Calculated properties

With transition-state theory on HSE06-D3(BJ)//r2SCAN+rVV10, we obtain for the reaction SiHCl3(g) → SiHCl2* + Cl* (dissociative adsorption; the two halves go to the two atoms of one dimer) at whichever two nearby dimer atoms give the lowest path (bare Si and bare Si) on clean Si(001)-2×1, strained by −3.0% in its plane (2.22 nm² cell) (remark: r2SCAN+rVV10 missed its lab check on barriers) a log10 of the rate constant of crossing the barrier in s⁻¹ (from the adsorbed state, 800 °C) of 11.1 and a log10 of the rate constant of crossing the barrier in s⁻¹ (from the adsorbed state, 1000 °C) of 11.2.